Relaxed structures from a DFT study of these cases:
- an In vacancy with added H near the interface of amorphous HfO2 on amorphous In2O3
- an In vacancy near the interface of amorphous HfO2 on amorphous In2O3

They can include metastable forms and reference structures, such as a clean host or a free molecule. Learned potentials proposed many of the starting structures, and made any amorphous part.

A periodic cell (HHf40In51O158, charge +4), relaxed in r2SCAN:
250
Lattice="11 0 0 0 11 0 0 0 26.2338" pbc="T T T"
O 10.886 9.472 0.014
Hf 7.724 8.139 0.203
Hf 5.619 5.433 0.315
O 9.524 7.128 0.26
O 5.843 9.454 0.265
O 10.99 4.571 0.493
In 1.858 5.645 0.513
In 9.809 0.202 0.593
O 1.095 0.788 0.562
O 3.928 6.407 0.552
O 7.735 0.879 0.732
O 2.737 3.649 0.989
O 2.762 9.585 1.147
In 0.792 2.833 1.323
In 5.766 0.317 1.398
In 4.363 8.263 1.391
O 3.821 1.241 1.593
O 6.553 7.183 1.665
O 8.685 9.348 1.658
O 9.943 1.946 1.848
In 10.728 8.337 1.882
In 7.97 2.827 2.019
O 5.621 4.568 2.094
O 1.503 7.182 2.081
In 2.178 0.129 2.444
O 6.149 1.992 2.65
In 4.234 3.034 2.695
O 1.097 4.873 2.939
O 8.278 4.645 3.108
O 0.261 10.17 3.089
O 1.436 1.978 3.242
In 7.531 9.102 3.332
O 5.692 10.139 3.256
In 6.519 5.911 3.425
O 4.309 7.476 3.391
In 10.175 5.349 3.567
O 9.996 7.455 3.693
In 2.458 6.435 3.818
In 10.375 1.377 3.857
O 8.341 1.908 4.065
O 3.566 4.47 4.186
In 6.436 0.899 4.535
O 7.155 7.525 4.547
O 2.783 10.521 4.467
O 4.431 1.946 4.643
In 1.626 3.609 4.645
O 10.493 3.413 4.679
In 4.335 9.007 4.864
In 0.906 9.583 5.042
O 7.956 10.334 4.969
O 2.344 8.027 5.325
In 8.364 3.579 5.391
O 6.463 4.93 5.356
O 1.378 5.574 5.609
In 9.001 7.525 5.634
O 10.829 0.48 5.668
O 9.305 5.49 5.674
In 4.855 3.641 5.82
In 3.291 0.849 6.076
O 6.786 2.362 6.17
O 5.216 10.643 6.208
O 1.957 2.584 6.42
O 10.45 8.866 6.451
In 9.117 10.575 6.622
O 4.727 7.842 6.694
In 10.842 4.964 7.017
In 6.152 6.255 6.993
In 2.73 6.675 7.026
O 7.619 7.834 7.2
O 4.292 5.128 7.271
O 9.755 3.116 7.433
In 0.444 1.624 7.489
O 4.297 2.232 7.506
O 2.025 10.871 7.504
In 6.139 1.286 7.789
In 5.902 9.281 7.825
O 7.595 10.747 8.147
O 1.638 5.002 8.192
O 10.32 0.081 8.324
O 10.153 6.452 8.342
In 3.057 3.585 8.519
In 0.475 9.21 8.484
O 7.3 5.203 8.586
O 1.806 7.65 8.618
In 8.323 7.165 9.12
O 4.964 10.888 9.108
O 1.594 2.144 9.35
In 8.781 3.507 9.319
In 2.816 0.33 9.441
O 6.24 7.97 9.375
O 6.743 2.389 9.488
O 9.687 8.833 9.671
In 0.773 6.09 9.762
In 8.961 10.859 9.922
O 10.486 4.413 10.048
In 6.082 4.467 10.137
O 1.502 9.971 10.234
O 4.119 3.973 10.255
O 9.493 1.798 10.606
In 5.633 1.051 10.752
In 0.462 2.899 11.084
O 3.656 7.28 11.162
O 3.672 0.961 11.271
O 7.842 4.102 11.251
O 8.011 7.04 11.25
In 5.748 7.764 11.329
O 1.671 4.831 11.514
O 0.463 7.292 11.52
In 2.169 8.604 11.595
O 8.364 10 11.731
O 5.78 5.725 11.829
In 9.581 8.291 11.797
In 3.67 5.322 11.969
O 6.722 1.097 12.412
In 8.368 2.441 12.386
O 10.152 3.743 12.815
In 7.778 5.584 12.835
O 1.213 2.047 12.891
In 3.259 2.093 12.917
In 0.182 5.59 12.872
O 0.746 9.876 12.965
O 5.744 8.781 13.141
O 4.42 3.695 13.159
O 3.087 9.024 13.428
O 10.558 9.424 13.45
In 7.194 10.273 13.416
O 9.551 6.792 13.521
O 9.26 1.63 14.079
O 7.192 3.566 14.077
O 3.969 6.095 14.189
Hf 0.014 2.706 14.511
O 1.052 4.598 14.486
O 3.662 0.946 14.555
O 6.758 6.063 14.607
In 2.156 10.471 14.605
H 10.651 0.049 14.709
Hf 4.406 8.101 14.719
Hf 5.383 4.376 14.812
O 8.388 9.105 14.843
O 1.018 7.21 14.87
O 6.859 0.419 15.185
O 0.38 0.495 15.172
Hf 10.057 8.034 15.257
O 1.086 8.557 15.504
Hf 7.927 2.302 15.589
Hf 2.429 5.552 15.609
O 9.594 3.691 15.689
O 3.477 3.871 15.87
O 5.929 8.424 15.916
O 3.622 9.796 16.029
Hf 4.855 0.669 16.205
O 5.831 2.673 16.181
O 9.177 6.553 16.34
O 3.287 7.269 16.355
O 0.901 2.449 16.488
Hf 7.026 6.907 16.471
O 9.101 0.911 16.613
Hf 8.01 10.201 16.591
O 5.592 5.406 16.698
O 10.01 9.426 16.865
Hf 0.051 0.853 17.423
Hf 9.304 4.744 17.351
O 1.718 5.103 17.42
Hf 2.285 8.612 17.444
O 7.944 3.248 17.505
O 6.149 10.734 17.493
O 3.615 1.206 17.63
Hf 2.5 3.151 17.658
O 7.777 8.427 17.741
O 1.45 10.435 17.776
Hf 6.162 4.038 18.007
O 0.646 7.561 18.129
O 7.557 5.663 18.237
O 4.328 3.481 18.536
O 10.576 4.474 18.797
Hf 9.901 8.645 18.82
O 8.43 10.426 18.803
O 1.447 1.706 18.918
O 10.039 1.606 19.054
O 3.156 9.082 19.187
Hf 6.518 9.692 19.156
Hf 2.899 0.202 19.399
Hf 1.178 5.862 19.388
O 5.801 7.856 19.369
O 3.114 6.303 19.585
O 2.083 3.914 19.655
O 9.028 7.217 19.88
O 4.92 10.736 19.933
O 6.078 4.486 20.078
Hf 0.196 2.964 20.163
Hf 7.113 6.414 20.225
O 10.475 9.919 20.233
Hf 8.903 0.627 20.438
Hf 4.051 3.692 20.525
Hf 4.012 7.685 20.533
O 7.176 1.809 20.599
O 0.478 7.439 20.657
O 3.629 1.721 20.771
O 7.167 10.244 21.061
O 0.252 4.926 21.204
O 1.898 10.771 21.193
O 8.407 5.14 21.263
O 9.549 2.507 21.359
O 5.456 6.673 21.514
Hf 5.606 0.792 21.559
Hf 0.824 9.117 21.741
Hf 7.433 3.498 21.836
Hf 9.872 6.538 21.843
O 1.063 2.48 22.006
O 3.172 4.737 21.992
O 7.791 7.589 21.995
O 2.762 8.091 22.045
O 5.341 2.862 22.148
O 9.316 0.129 22.37
O 10 8.53 22.641
O 4.231 10.925 22.731
Hf 2.451 1.07 22.833
Hf 8.042 9.563 22.885
Hf 1.304 4.444 23.037
O 6.449 4.792 23.189
O 0.656 6.469 23.217
Hf 10.218 1.794 23.292
Hf 6.473 6.808 23.387
O 6.765 0.334 23.501
O 8.197 2.787 23.516
Hf 4.434 4.393 23.608
O 6.165 8.838 23.646
O 0.799 0.589 23.822
O 2.984 2.818 23.819
O 1.152 9.032 23.831
O 9.219 6.274 23.895
O 4.55 6.433 23.965
Hf 2.626 7.312 23.999
O 10.759 3.653 24.054
O 2.491 5.221 24.531
Hf 5.027 10.304 24.527
Hf 10.472 7.867 24.68
O 8.596 9.022 24.804
O 3.138 0.417 24.876
O 3.529 8.899 24.927
O 9.345 1.119 25.013
Hf 7.424 1.785 25.095
In 9.419 4.773 25.369
O 6.893 6.559 25.419
O 5.002 3.855 25.491
O 5.495 1.107 25.588
O 1.282 7.348 25.62
Hf 1.796 10.068 25.561
In 3.581 2.221 25.869
O 7.835 3.623 26.201

A periodic cell (HHf40In51O158, charge +2), relaxed in r2SCAN:
250
Lattice="11 0 0 0 11 0 0 0 26.2338" pbc="T T T"
O 10.886 9.5 0.022
O 9.539 7.125 0.235
Hf 7.725 8.141 0.221
Hf 5.725 5.4 0.337
O 5.84 9.427 0.3
O 0.013 4.595 0.467
In 1.873 5.683 0.528
O 4.002 6.361 0.506
In 9.831 0.243 0.602
O 1.09 0.828 0.576
O 7.741 0.899 0.736
O 2.758 3.67 0.995
O 2.801 9.672 1.108
In 4.267 8.232 1.335
In 5.764 0.304 1.418
In 0.808 2.902 1.409
O 3.828 1.26 1.61
O 6.661 7.073 1.639
O 8.713 9.347 1.656
O 9.955 1.978 1.878
In 10.801 8.315 1.878
In 7.97 2.827 2.042
O 5.654 4.546 2.125
O 1.612 7.237 2.057
In 2.183 0.141 2.453
O 6.157 1.977 2.665
In 4.251 3.038 2.714
O 1.098 4.753 2.927
O 0.288 10.15 3.097
O 8.3 4.62 3.163
O 1.444 1.942 3.29
O 4.357 7.447 3.333
In 7.59 9.12 3.342
O 5.737 10.141 3.285
In 6.529 5.915 3.453
In 10.222 5.311 3.593
O 10.047 7.423 3.684
In 2.452 6.396 3.767
In 10.382 1.371 3.89
O 8.346 1.88 4.072
O 3.586 4.47 4.202
O 7.199 7.538 4.534
O 2.829 10.501 4.466
In 6.458 0.889 4.555
O 4.45 1.948 4.66
In 1.642 3.585 4.671
O 10.5 3.376 4.759
In 4.37 8.972 4.814
In 0.952 9.557 5.041
O 8.004 10.325 4.989
O 2.382 7.989 5.279
In 8.374 3.573 5.387
O 6.478 4.952 5.392
O 1.366 5.56 5.591
In 9.045 7.505 5.624
O 10.875 0.451 5.682
O 9.321 5.474 5.685
In 4.886 3.64 5.835
In 3.331 0.826 6.085
O 6.808 2.366 6.186
O 5.269 10.653 6.206
O 10.503 8.835 6.447
O 1.997 2.561 6.452
O 4.765 7.836 6.625
In 9.174 10.534 6.637
In 10.845 4.925 7.027
In 2.734 6.636 6.985
In 6.159 6.256 7.069
O 7.681 7.826 7.195
O 4.3 5.116 7.283
In 0.478 1.591 7.507
O 4.342 2.206 7.517
O 9.785 3.067 7.468
O 2.081 10.84 7.507
In 6.177 1.26 7.798
In 5.953 9.257 7.77
O 7.638 10.719 8.14
O 1.641 4.952 8.18
O 10.376 0.032 8.337
O 10.195 6.456 8.32
In 3.047 3.527 8.498
In 0.506 9.14 8.517
O 7.342 5.136 8.588
O 1.847 7.592 8.586
In 8.377 7.119 9.11
O 5.029 10.813 9.115
O 6.147 7.768 9.202
In 8.815 3.491 9.337
O 1.622 2.079 9.371
In 2.851 0.247 9.458
O 6.776 2.328 9.517
O 9.705 8.813 9.693
In 0.791 6.059 9.756
In 9.004 10.847 9.92
In 6.091 4.394 10.12
O 10.506 4.386 10.068
O 4.119 3.93 10.218
O 1.565 9.874 10.243
O 9.511 1.778 10.618
In 5.7 0.947 10.775
In 0.491 2.87 11.093
O 7.971 7.072 11.205
O 3.61 7.266 11.24
In 5.713 7.737 11.178
O 3.727 0.882 11.262
O 7.84 4.105 11.275
O 1.658 4.795 11.511
O 0.407 7.24 11.524
O 5.744 5.709 11.748
O 8.265 10.003 11.664
In 9.547 8.313 11.834
In 2.099 8.571 11.752
In 3.653 5.241 11.92
In 8.392 2.452 12.39
O 6.714 1.15 12.475
O 10.175 3.666 12.813
In 0.113 5.544 12.847
In 7.67 5.631 12.836
O 1.255 2.043 12.915
In 3.295 2 12.913
O 5.835 8.76 12.974
O 0.737 9.83 12.984
O 4.496 3.584 13.095
In 7.198 10.293 13.422
O 9.456 6.729 13.5
O 3.192 8.883 13.544
O 10.453 9.377 13.522
O 9.22 1.626 14.104
O 3.836 5.892 14.088
O 7.215 3.73 14.164
Hf 4.633 7.795 14.427
O 3.705 0.83 14.52
Hf 0.016 2.666 14.517
O 0.985 4.596 14.495
O 6.409 6.291 14.462
In 2.162 10.351 14.575
H 10.702 10.983 14.705
Hf 5.294 4.328 14.802
O 0.956 7.186 14.893
O 8.281 9.067 14.879
O 6.843 0.426 15.207
O 0.395 0.459 15.2
Hf 10.019 8.057 15.223
O 1.053 8.531 15.523
Hf 7.905 2.314 15.602
Hf 2.369 5.565 15.593
O 9.606 3.664 15.718
O 3.435 3.856 15.855
O 5.761 8.469 15.868
Hf 4.793 0.619 16.247
O 5.804 2.682 16.18
O 9.041 6.53 16.245
O 3.299 7.291 16.211
O 3.422 10.003 16.299
Hf 6.961 6.995 16.439
O 0.915 2.44 16.487
O 9.095 0.924 16.641
O 5.603 5.418 16.644
Hf 7.995 10.218 16.612
O 9.939 9.343 16.884
Hf 9.267 4.779 17.321
Hf 0.041 0.868 17.44
O 1.721 5.114 17.425
Hf 2.354 8.624 17.384
O 7.925 3.274 17.512
O 6.156 10.798 17.534
O 3.603 1.278 17.69
Hf 2.488 3.157 17.665
O 7.596 8.471 17.695
Hf 6.146 4.076 17.989
O 1.27 10.355 17.977
O 0.67 7.527 18.091
O 7.514 5.713 18.222
O 4.305 3.577 18.528
O 10.549 4.515 18.772
O 8.46 10.397 18.831
O 1.419 1.726 18.928
Hf 10.072 8.69 18.898
O 10.012 1.641 19.061
O 3.163 9.081 19.177
Hf 6.523 9.71 19.169
Hf 2.866 0.204 19.398
Hf 1.169 5.889 19.354
O 5.773 7.891 19.392
O 3.109 6.307 19.591
O 2.06 3.932 19.657
O 9.005 7.312 19.843
O 4.899 10.75 19.944
O 6.084 4.507 20.073
Hf 0.17 3.008 20.151
Hf 7.108 6.453 20.201
O 10.475 10.011 20.333
Hf 8.897 0.646 20.451
Hf 4.039 3.731 20.52
Hf 3.994 7.705 20.529
O 7.166 1.841 20.606
O 0.427 7.548 20.585
O 3.625 1.756 20.762
O 7.153 10.288 21.078
O 0.236 4.993 21.178
O 8.403 5.191 21.248
O 1.915 10.803 21.214
O 9.532 2.555 21.363
Hf 5.585 0.83 21.541
O 5.452 6.686 21.494
Hf 7.421 3.542 21.827
Hf 9.857 6.599 21.832
Hf 0.832 9.165 21.773
O 1.05 2.533 21.999
O 3.158 4.766 21.987
O 7.785 7.632 21.99
O 2.746 8.13 22.038
O 5.329 2.903 22.143
O 9.277 0.192 22.404
O 9.994 8.58 22.652
O 4.234 10.975 22.747
Hf 2.443 1.123 22.838
Hf 8.034 9.605 22.906
Hf 1.285 4.504 23.017
O 6.438 4.832 23.181
O 0.663 6.536 23.169
Hf 10.203 1.854 23.297
Hf 6.447 6.849 23.365
O 6.766 0.368 23.543
O 8.167 2.825 23.522
Hf 4.421 4.431 23.613
O 6.15 8.879 23.636
O 0.783 0.642 23.81
O 2.983 2.855 23.825
O 1.153 9.084 23.842
O 9.241 6.308 23.876
O 4.522 6.479 23.913
O 10.735 3.721 24.029
Hf 2.612 7.346 23.997
O 2.477 5.258 24.517
Hf 5.02 10.337 24.535
Hf 10.476 7.9 24.68
O 8.591 9.047 24.813
O 3.127 0.459 24.869
O 3.531 8.928 24.93
O 9.348 1.199 25.038
Hf 7.411 1.817 25.104
In 9.423 4.834 25.39
O 6.894 6.591 25.379
O 5.028 3.861 25.474
O 5.49 1.113 25.623
O 1.286 7.383 25.611
Hf 1.791 10.116 25.576
In 3.58 2.248 25.883
O 7.801 3.701 26.23

A periodic cell (HHf40In51O158, charge +2), relaxed in r2SCAN:
250
Lattice="11 0 0 0 11 0 0 0 26.2338" pbc="T T T"
O 10.887 9.502 0.012
O 9.534 7.138 0.239
Hf 7.723 8.158 0.199
Hf 5.65 5.448 0.334
O 5.852 9.464 0.262
O 0.007 4.607 0.459
In 1.853 5.708 0.543
O 3.956 6.423 0.527
In 9.841 0.249 0.614
O 1.082 0.83 0.579
O 7.738 0.905 0.747
O 2.741 3.688 1.005
O 2.819 9.664 1.117
In 5.745 0.337 1.397
In 0.792 2.918 1.421
In 4.337 8.27 1.398
O 3.803 1.275 1.603
O 8.703 9.351 1.641
O 6.57 7.171 1.651
O 9.935 1.997 1.887
In 10.766 8.317 1.875
In 7.945 2.846 2.043
O 5.617 4.586 2.119
O 1.558 7.23 2.086
In 2.157 0.143 2.448
O 6.124 2.003 2.662
In 4.218 3.057 2.711
O 1.05 4.744 2.946
O 0.25 10.154 3.076
O 8.239 4.651 3.181
O 5.674 10.137 3.222
O 1.408 1.944 3.301
In 7.531 9.135 3.297
O 4.327 7.431 3.386
In 6.429 5.96 3.473
In 10.178 5.319 3.607
O 10.026 7.43 3.698
In 2.404 6.402 3.793
In 10.339 1.402 3.905
O 8.298 1.912 4.076
O 3.545 4.479 4.207
O 7.155 7.574 4.516
O 2.766 10.503 4.468
In 6.403 0.892 4.554
O 4.404 1.96 4.661
In 1.603 3.584 4.686
O 10.449 3.398 4.794
In 4.317 8.98 4.844
O 7.97 10.35 4.93
In 0.885 9.552 5.02
O 2.324 8.001 5.305
In 8.284 3.62 5.36
O 6.415 4.989 5.421
O 1.336 5.566 5.614
In 8.985 7.522 5.599
O 10.83 0.453 5.68
O 9.272 5.492 5.711
In 4.834 3.65 5.843
In 3.282 0.821 6.084
O 5.198 10.619 6.136
O 6.752 2.377 6.197
O 1.949 2.545 6.456
O 10.452 8.841 6.459
In 9.114 10.548 6.603
O 4.697 7.816 6.653
In 10.807 4.923 7.024
In 2.688 6.671 7.022
In 6.091 6.242 7.17
O 7.652 7.817 7.184
O 4.239 5.104 7.31
In 0.438 1.579 7.531
O 4.283 2.209 7.533
O 9.804 3.067 7.53
O 2.005 10.843 7.537
In 6.125 1.293 7.837
In 5.899 9.235 7.779
O 7.556 10.713 8.049
O 1.616 4.971 8.186
O 10.268 0.044 8.349
O 10.161 6.405 8.399
In 3.044 3.566 8.546
In 0.473 9.223 8.511
O 7.331 5.065 8.626
O 1.795 7.645 8.654
O 4.933 10.774 8.996
In 8.326 7.096 9.086
O 6.106 7.638 9.155
In 2.865 0.306 9.45
O 1.624 2.099 9.399
In 8.824 3.45 9.377
O 6.773 2.24 9.602
O 9.671 8.837 9.744
In 0.781 6.017 9.778
In 8.825 10.787 9.913
In 6.084 4.327 10.183
O 10.515 4.342 10.178
O 4.091 3.991 10.279
O 1.457 10.028 10.296
O 9.47 1.677 10.67
In 5.853 0.58 10.797
O 7.153 9.906 10.995
In 0.498 2.794 11.146
O 3.853 0.823 11.238
O 8.018 7.106 11.211
O 3.755 7.357 11.164
In 5.855 7.871 11.205
O 7.877 4.095 11.294
O 1.73 4.819 11.548
O 0.568 7.26 11.534
In 2.229 8.61 11.516
O 5.821 5.775 11.74
In 9.704 8.164 11.768
In 3.725 5.394 11.975
In 8.364 2.425 12.416
O 6.783 1.076 12.559
O 9.314 10 12.713
In 3.458 2.055 12.799
In 7.739 5.63 12.78
O 1.384 1.978 12.914
O 10.228 3.577 12.874
In 0.199 5.481 12.865
O 5.668 8.73 13.149
O 4.482 3.738 13.152
O 9.569 6.704 13.44
O 2.851 9.129 13.411
In 7.189 10.144 13.377
O 10.444 9.479 13.579
H 9.653 0.578 14.09
O 9.36 1.502 14.081
O 7.24 3.454 14.122
O 3.937 6.146 14.155
O 3.785 0.947 14.49
O 1.096 4.567 14.51
Hf 0.184 2.672 14.582
O 6.771 5.981 14.57
In 2.076 10.609 14.564
Hf 4.302 8.162 14.657
Hf 5.428 4.328 14.83
O 0.994 7.163 14.894
O 8.175 8.859 14.987
O 6.914 0.363 15.201
Hf 10.039 8.059 15.193
O 0.527 0.656 15.265
O 1.062 8.542 15.459
Hf 2.463 5.57 15.614
Hf 7.914 2.253 15.665
O 9.601 3.586 15.66
O 3.519 3.885 15.881
O 5.764 8.335 15.933
O 3.545 9.843 15.994
Hf 4.847 0.64 16.19
O 5.855 2.645 16.219
O 9.197 6.505 16.284
O 3.256 7.295 16.343
Hf 7.044 6.948 16.398
O 9.129 0.874 16.62
O 0.87 2.638 16.613
Hf 8.015 10.166 16.613
O 5.633 5.402 16.68
O 9.989 9.364 16.844
Hf 9.338 4.734 17.292
Hf 0.106 0.9 17.37
O 1.788 5.152 17.445
Hf 2.271 8.65 17.41
O 7.963 3.241 17.519
O 6.139 10.71 17.492
O 3.603 1.214 17.603
Hf 2.538 3.189 17.69
O 7.733 8.414 17.757
O 1.41 10.443 17.848
Hf 6.195 4.063 18.018
O 0.664 7.578 18.134
O 7.593 5.673 18.214
O 4.371 3.486 18.56
O 10.589 4.52 18.777
Hf 9.935 8.659 18.825
O 8.435 10.421 18.806
O 1.476 1.728 18.936
O 10.054 1.63 19.045
O 3.171 9.085 19.158
Hf 6.517 9.7 19.167
Hf 2.897 0.215 19.401
Hf 1.191 5.89 19.385
O 5.8 7.875 19.392
O 3.137 6.294 19.625
O 2.098 3.937 19.666
O 9.047 7.241 19.878
O 4.919 10.755 19.938
Hf 0.202 2.992 20.148
O 6.107 4.516 20.081
Hf 7.135 6.44 20.201
O 10.473 9.946 20.247
Hf 8.92 0.65 20.423
Hf 4.069 3.721 20.541
Hf 4.018 7.703 20.537
O 7.183 1.835 20.595
O 0.485 7.475 20.65
O 3.641 1.747 20.774
O 7.165 10.277 21.065
O 0.258 4.957 21.195
O 1.912 10.79 21.194
O 8.411 5.172 21.273
O 9.552 2.539 21.353
O 5.469 6.68 21.507
Hf 5.611 0.817 21.556
Hf 0.83 9.143 21.744
Hf 7.44 3.525 21.837
Hf 9.882 6.566 21.844
O 1.066 2.509 21.999
O 3.174 4.753 22.004
O 7.794 7.627 21.981
O 2.767 8.119 22.044
O 5.35 2.89 22.147
O 9.312 0.164 22.365
O 10.005 8.56 22.641
O 4.239 10.959 22.736
Hf 2.452 1.101 22.837
Hf 8.046 9.591 22.885
Hf 1.3 4.477 23.038
O 6.451 4.811 23.198
O 0.649 6.495 23.217
Hf 10.215 1.826 23.292
Hf 6.482 6.83 23.372
O 6.772 0.359 23.514
O 8.19 2.804 23.52
Hf 4.433 4.425 23.628
O 6.167 8.862 23.636
O 0.793 0.625 23.812
O 2.983 2.844 23.828
O 1.159 9.068 23.824
O 9.212 6.305 23.882
O 4.553 6.464 23.946
O 10.743 3.69 24.034
Hf 2.627 7.338 24
O 2.492 5.253 24.53
Hf 5.03 10.326 24.532
Hf 10.483 7.896 24.678
O 8.597 9.041 24.797
O 3.131 0.445 24.872
O 3.54 8.926 24.911
O 9.348 1.151 25.023
Hf 7.426 1.807 25.109
In 9.419 4.817 25.375
O 6.899 6.578 25.405
O 5.003 3.877 25.503
O 5.491 1.13 25.598
O 1.302 7.41 25.617
Hf 1.802 10.086 25.577
In 3.556 2.247 25.885
O 7.827 3.661 26.216

A periodic cell (HHf40In51O158, charge +2), relaxed in r2SCAN:
250
Lattice="11 0 0 0 11 0 0 0 26.2338" pbc="T T T"
O 10.887 9.493 0.014
O 9.534 7.125 0.236
Hf 7.724 8.15 0.201
Hf 5.643 5.444 0.336
O 5.855 9.457 0.262
O 0.017 4.601 0.458
O 3.953 6.423 0.533
In 9.846 0.243 0.616
O 1.086 0.822 0.581
In 1.854 5.709 0.553
O 7.743 0.895 0.752
O 2.75 3.683 1.004
O 2.825 9.658 1.116
In 5.752 0.33 1.402
In 0.801 2.913 1.422
In 4.343 8.268 1.414
O 3.811 1.268 1.604
O 8.703 9.335 1.647
O 6.571 7.166 1.659
O 9.942 1.991 1.884
In 10.762 8.312 1.882
In 7.955 2.838 2.054
O 5.622 4.576 2.118
O 1.556 7.234 2.093
In 2.164 0.136 2.449
O 6.132 1.995 2.669
In 4.223 3.049 2.715
O 1.065 4.746 2.943
O 0.249 10.155 3.077
O 8.263 4.646 3.163
O 5.674 10.127 3.223
O 1.422 1.94 3.298
In 7.523 9.112 3.301
O 4.316 7.436 3.395
In 6.477 5.923 3.471
In 10.191 5.309 3.619
O 10.032 7.423 3.708
In 2.406 6.401 3.799
In 10.351 1.389 3.896
O 8.309 1.903 4.089
O 3.556 4.468 4.212
O 7.16 7.549 4.522
O 2.763 10.495 4.47
In 6.41 0.881 4.558
O 4.409 1.943 4.663
In 1.612 3.582 4.687
O 10.464 3.385 4.774
In 4.314 8.972 4.858
O 7.963 10.334 4.93
In 0.883 9.545 5.022
O 2.322 7.998 5.32
In 8.326 3.578 5.418
O 6.442 4.956 5.422
O 1.335 5.561 5.615
In 8.991 7.507 5.61
O 10.83 0.447 5.679
O 9.287 5.476 5.719
In 4.85 3.632 5.841
In 3.279 0.813 6.087
O 6.756 2.348 6.208
O 5.191 10.6 6.15
O 1.948 2.545 6.461
O 10.448 8.84 6.462
In 9.11 10.545 6.6
O 4.698 7.798 6.668
In 2.695 6.668 7.031
In 10.815 4.924 7.051
In 6.1 6.222 7.153
O 7.644 7.795 7.185
O 4.25 5.09 7.301
In 0.434 1.576 7.524
O 4.28 2.194 7.535
O 9.759 3.058 7.473
O 2.002 10.84 7.541
In 6.115 1.269 7.846
In 5.895 9.217 7.798
O 7.553 10.695 8.05
O 1.637 4.993 8.183
O 10.265 0.047 8.343
O 10.176 6.447 8.387
In 3.05 3.566 8.536
In 0.466 9.218 8.513
O 7.326 5.055 8.623
O 1.81 7.656 8.671
O 4.932 10.763 9.02
In 8.322 7.08 9.088
O 6.126 7.647 9.19
O 1.629 2.103 9.389
In 8.802 3.415 9.357
In 2.86 0.31 9.454
O 6.769 2.222 9.603
O 9.656 8.84 9.737
In 0.781 6.032 9.778
In 8.822 10.793 9.904
O 10.539 4.308 10.035
In 6.093 4.323 10.2
O 4.096 3.988 10.275
O 1.452 10.031 10.301
O 9.475 1.677 10.658
In 5.843 0.575 10.822
O 7.183 9.924 11.03
In 0.496 2.837 11.122
O 8.029 7.056 11.217
O 3.781 7.36 11.172
In 5.888 7.862 11.246
O 3.835 0.809 11.26
O 7.89 4.074 11.285
O 1.718 4.862 11.52
O 0.556 7.297 11.54
In 2.252 8.613 11.499
O 5.83 5.759 11.768
In 9.671 8.169 11.756
In 3.727 5.393 11.957
In 8.382 2.406 12.416
O 6.745 1.111 12.583
O 9.33 9.973 12.736
In 3.427 2.074 12.795
O 10.242 3.689 12.803
In 7.756 5.585 12.822
O 1.353 1.997 12.901
In 0.234 5.562 12.893
O 4.454 3.746 13.152
O 5.706 8.758 13.179
O 2.883 9.082 13.411
In 7.232 10.194 13.401
O 9.57 6.763 13.47
O 10.412 9.574 13.68
O 9.304 1.658 14.112
O 7.234 3.61 14.112
O 3.94 6.132 14.165
O 3.777 0.987 14.509
Hf 0.065 2.682 14.503
O 1.077 4.577 14.502
O 6.736 6.099 14.565
In 2.202 10.589 14.581
H 10.778 10.92 14.617
Hf 4.351 8.142 14.667
Hf 5.405 4.4 14.815
O 0.985 7.182 14.895
O 8.162 8.873 15.038
O 0.424 0.478 15.125
O 6.92 0.397 15.216
Hf 10.029 8.07 15.215
O 1.06 8.561 15.458
Hf 7.968 2.31 15.588
Hf 2.434 5.565 15.612
O 9.658 3.679 15.713
O 3.508 3.899 15.885
O 5.747 8.365 16.006
O 3.583 9.836 15.997
Hf 4.902 0.707 16.195
O 5.851 2.675 16.177
O 9.199 6.549 16.327
O 3.243 7.284 16.345
Hf 7.043 6.986 16.411
O 0.954 2.426 16.473
O 9.139 0.93 16.63
Hf 8.025 10.224 16.628
O 5.628 5.427 16.672
O 10.015 9.443 16.856
Hf 9.319 4.774 17.337
Hf 0.066 0.874 17.426
O 1.721 5.104 17.423
Hf 2.27 8.641 17.41
O 7.955 3.274 17.497
O 6.149 10.746 17.509
O 3.636 1.216 17.621
Hf 2.525 3.167 17.659
O 7.767 8.45 17.778
O 1.446 10.46 17.8
Hf 6.181 4.074 17.994
O 0.651 7.579 18.13
O 7.561 5.7 18.223
O 4.349 3.503 18.535
O 10.583 4.495 18.799
Hf 9.908 8.657 18.813
O 8.434 10.455 18.813
O 1.464 1.73 18.921
O 10.06 1.62 19.066
O 3.159 9.087 19.16
Hf 6.522 9.707 19.169
Hf 2.907 0.214 19.392
Hf 1.185 5.88 19.386
O 5.803 7.879 19.389
O 3.127 6.301 19.595
O 2.096 3.931 19.657
O 9.048 7.225 19.879
O 4.916 10.739 19.951
O 6.096 4.506 20.072
Hf 0.21 2.987 20.167
Hf 7.125 6.433 20.207
O 10.476 9.932 20.231
Hf 8.911 0.651 20.446
Hf 4.064 3.716 20.526
Hf 4.015 7.7 20.526
O 7.181 1.829 20.604
O 0.492 7.456 20.656
O 3.645 1.743 20.761
O 7.171 10.272 21.068
O 0.261 4.947 21.201
O 1.907 10.791 21.189
O 8.408 5.163 21.27
O 9.553 2.532 21.362
O 5.461 6.678 21.505
Hf 5.607 0.813 21.565
Hf 0.832 9.134 21.736
Hf 7.434 3.52 21.841
Hf 9.881 6.558 21.845
O 1.07 2.503 22.008
O 3.173 4.745 21.995
O 7.791 7.62 21.983
O 2.769 8.112 22.038
O 5.345 2.884 22.148
O 9.319 0.151 22.375
O 10.007 8.552 22.635
O 4.235 10.954 22.739
Hf 2.449 1.091 22.843
Hf 8.046 9.581 22.89
Hf 1.303 4.471 23.046
O 6.449 4.808 23.194
O 0.649 6.488 23.223
Hf 10.214 1.821 23.303
Hf 6.478 6.825 23.375
O 6.769 0.352 23.512
O 8.186 2.795 23.521
Hf 4.431 4.417 23.622
O 6.167 8.856 23.64
O 0.794 0.622 23.823
O 2.983 2.838 23.83
O 1.159 9.064 23.818
O 9.211 6.298 23.881
O 4.552 6.458 23.946
O 10.741 3.686 24.038
Hf 2.629 7.333 23.998
O 2.497 5.248 24.529
Hf 5.031 10.321 24.537
Hf 10.486 7.889 24.676
O 8.599 9.033 24.799
O 3.134 0.439 24.877
O 3.541 8.921 24.906
O 9.347 1.145 25.027
Hf 7.427 1.807 25.119
In 9.422 4.819 25.385
O 6.896 6.57 25.408
O 5.008 3.873 25.498
O 5.495 1.124 25.601
O 1.307 7.409 25.617
Hf 1.804 10.077 25.579
In 3.561 2.242 25.887
O 7.836 3.649 26.219
